First-principles data

[DFT (PBE)] α-quartz silica (P3₂21, trigonal): energy relative to the I-42d structure = 10.33 meV/atom
[DFT (PBE)] NaHg2 (P6/mmm): lowest optical phonon at the zone centre (negative if imaginary) = 18.48 cm⁻¹
[DFT-LDA] trigonal ZnCd₂I₆ (P3̄m1, trigonal): formation energy = -0.86 eV/atom
[DFT (PBEsol)] monoclinic MoW₃ (P2/m, monoclinic): lattice constant a = 2.735 Å, lattice constant b = 4.443 Å, lattice constant c = 5.218 Å, density = 17.22 g/cm³, mean distance to the nearest neighbour = 2.723 Å, β of the conventional cell = 100.1 °
[MACE-MPA-0 (machine-learned potential)] rhombohedral BiNbLi₂O₆ (R3, rhombohedral), (0001) plane strained biaxially by +3%: energy relative to the unstrained cell = 14.71 meV/atom, mean in-plane stress, positive in tension = 6.064 GPa
[DFT-LDA] orthorhombic titanium monosilicide (TiSi) (Cmmm, orthorhombic), sheared by +2.25% between the [010] and [001] axes: density of states within about 0.2 eV of the Fermi level = 0.533 states/eV per atom, mean Fermi velocity = 4.518 10⁵ m/s, energy relative to the unstrained cell = 0.035 meV/atom, shear stress = 0.135 GPa
[SevenNet-0 (machine-learned potential)] rhombohedral ScLuPCl (R3m, rhombohedral) (remark: without LO-TO splitting): highest zone-center phonon frequency = 300 cm-1
[PET-MAD-S 1.6+D3(BJ) (machine-learned potential)] tetragonal gold(I) iodide (AuI) (P4₂/ncm, tetragonal): elastic constant C44 = 9.17 GPa, Poisson's ratio (Hill average) = 0.345
[MACE-MPA-0 (machine-learned potential)] cubic Pb₃Sr (Pm3̄m, cubic): shear modulus (Hill average) = 16.30 GPa, Young's modulus (Hill average) = 41.62 GPa, elastic constant C11 = 46.97 GPa, elastic constant C12 = 23.15 GPa, elastic constant C44 = 20.11 GPa, Poisson's ratio (Hill average) = 0.277
[DFT (PBEsol)] rhombohedral Co₄Rh (R3̄m, rhombohedral), uniaxial [0001] strain of +0.5%: computed band gap = 0.00 eV
[DFT (PBE)] tetragonal NiCoHfSi₂ (I4̄m2, tetragonal), uniaxial [001] strain of +3%: density of states within about 0.2 eV of the Fermi level = 0.648 states/eV per atom, spin polarisation near the Fermi level = 13.33 %, largest spin moment on one atom = 0.378 μB, energy relative to the unstrained cell = 7.202 meV/atom, uniaxial stress, positive in tension = 5.513 GPa
[DFT-LDA] cubic HfAlPbLaO₆ (F4̄3m, cubic): mean electron effective mass = 0.67 m_e
[PBE+D3(BJ)] rhombohedral TiSSe (R3m, rhombohedral), at the lattice parameters of MoSSe: density of states within about 0.2 eV of the Fermi level = 0.381 states/eV per atom, mean Fermi velocity = 1.992 10⁵ m/s
[PBE+D3(BJ)] orthorhombic antimony telluride (Sb₂Te₃) (Pnma, orthorhombic), (100) plane strained biaxially by +1%: energy relative to the unstrained cell = 1.246 meV/atom, mean in-plane stress, positive in tension = 0.635 GPa
[DFT (PBEsol)] tetragonal TiHfSr₂O₆ (P4/mmm, tetragonal), P4/mmm ordering, 33% unlike pairs: energy relative to the Fm-3m order = 14.01 meV/atom
[RPBE+SOC] GeGaSbTe₄, 2D slab, +2.4% in-plane biaxial strain (remark: doubtful): electron affinity = 4.87 eV